When SiI₂/Ti₅Si₃(0001) with mixed Si/Ti termination is calculated with detailed balance with unit sticking on r2SCAN+rVV10//rev-vdW-DF2 (remark: the same calculation in rev-vdW-DF2 missed its lab check on binding energies; run without spin, with rev-vdW-DF2's change with spin added; the program warned about an electronic state; some starts fell apart, so it may be short-lived), the log10(kd/s⁻¹) for desorption at 200 °C is -26.8, the log10(kd/s⁻¹) for desorption at 300 °C is -19.1 and the log10(kd/s⁻¹) for desorption at 400 °C is -13.8.
When an isolated pair of neutral C and Na atoms (lowest electronic state found, the interaction energy over the bare nuclei's repulsion) is calculated with scalar-relativistic r2SCAN (remark: not checked against measurements), the interatomic screening function at 0.07 Å separation is 0.638, the interatomic screening function at 0.1 Å separation is 0.544, the interatomic screening function at 0.125 Å separation is 0.478, the interatomic screening function at 0.15 Å separation is 0.422, the interatomic screening function at 0.2 Å separation is 0.337 and the interatomic screening function at 0.25 Å separation is 0.280.